Calculated properties

CsC2N3 [R3], no spin | r2SCAN | calculated minimum direct energy gap 2.84 eV
Li<sub>2</sub>AgO<sub>2</sub> [Immm, no. 71] | r2SCAN | density 4.62 g/cm^3 | energy above the convex hull of competing phases 56 meV atom⁻¹ | cohesive energy 3.63 eV/atom